Simulation summary

methylated amorphous SiO2 (a model of SiOCH), with 2.8 Si-CH3 and 1.4 OH per nm², reaction O-H* + Ru(PhEt)(Et-chd) → O-Ru(PhEt)(Et-chd·H)* (Ru(PhEt)(Et-chd) = (1-ethyl-1,4-cyclohexadiene)(ethylbenzene)ruthenium), 1.45 nm² cell, gas at 10 Pa by transition-state theory on optB88-vdW//r2SCAN+rVV10 (remark: r2SCAN+rVV10 missed its lab check on sticking probabilities; a lower path may exist; one patch of a glass that a learned potential made; the slab may have a lower form; with estimated vibrations) => log10 of the surface reaction rate constant relative to the adsorbed state, k in s⁻¹, T = 250 °C 0.0
monoclinic HfO$_2$($\bar{1}$11) hydroxylated to 2.3 OH/nm² at terminal sites and 2.3 OH/nm² at bridging sites, reaction SiMe3(NMe2) → SiMe3* + NMe2* (with further changes of bonds; SiMe3(NMe2) = (dimethylamino)trimethylsilane), surface cell area 1.31 nm², p = 10 Pa by transition-state theory on rev-vdW-DF2//r2SCAN+rVV10 (remark: this method missed its lab check on sticking probabilities; a lower path may exist; with estimated vibrations) => log10 of the surface reaction rate constant relative to the adsorbed state, k in s⁻¹, T = 250 °C 0.9
amorphous Si$_3$N$_4$ film surface with NH$_2$ and NH site densities of 4.3 and 4.3 nm⁻², respectively, reaction N-H* + AsH3 → N-AsH2* + H2, surface cell area 1.16 nm², p = 10 Pa by transition-state theory on rev-vdW-DF2//r2SCAN+rVV10 (remark: this method missed its lab check on sticking probabilities; its edge-sharing tetrahedra may be unusually reactive; one patch of a glass that a learned potential made; the saddle covers only part of the step; the slab has a lower form) => log10 of the surface reaction rate constant relative to the adsorbed state, k in s⁻¹, T = 250 °C -9.1
a-Al$_2$O$_3$ (7.2 OH/nm²), reaction Ru(tmm)(CO)3 → Ru(tmm)(CO)2* + CO (Ru(tmm)(CO)3 = tricarbonyl(trimethylenemethane)ruthenium) at a full inhibitor layer of ethanol (bound by EtOH + OH* → C2H5O* + H2O; 5.4 per nm²), surface cell area 1.11 nm², p = 10 Pa by transition-state theory on HSE06-D3(BJ)//r2SCAN+rVV10 (remark: not checked against measurements; from a constrained structure, not a true saddle; one patch of a glass that a learned potential made; the slab has a lower form; with estimated vibrations) => log10 of the surface reaction rate constant relative to the adsorbed state, k in s⁻¹, T = 250 °C -32.6
bare Ru(0001), reaction Ru(C6H6)(chd) → Ru(chd)* + C6H6* (Ru(C6H6)(chd) = (benzene)(1,3-cyclohexadiene)ruthenium) at a full inhibitor layer of aniline (bound by aniline → C6H6N* + ½ H2; 1.9 per nm²), 1.57 nm² cell, gas at 10 Pa by transition-state theory on optB88-vdW//r2SCAN+rVV10 (remark: not checked against measurements; from a constrained structure, not a true saddle; the inhibitors move aside, over an unknown barrier; the top may be a constrained point on the way into the layer; with estimated vibrations) => log10 of the surface reaction rate constant relative to the adsorbed state, k in s⁻¹, T = 250 °C 2.0
clean (110) facet of W, reaction [C5H7O2]* + HfCp(NMe2)3 → NMe2* + [C5H7O2]Hf(C5H5)(NMe2)2* (HfCp(NMe2)3 = (cyclopentadienyl)tris(dimethylamido)hafnium) at a full inhibitor layer of acetylacetone (enol) (bound by Hacac → C5H7O2* + ½ H2; 2.7 per nm²), surface cell area 1.48 nm², p = 10 Pa by transition-state theory on optB88-vdW//r2SCAN+rVV10 (remark: not checked against measurements; from a constrained structure, not a true saddle; with estimated vibrations) => log10 of the surface reaction rate constant relative to the adsorbed state, k in s⁻¹, T = 250 °C -35.4